Compound  Symmetry  Theory  Atomic volume [Å³/atom]
Mg3Co4Si4  I-43m, cubic  MS2  14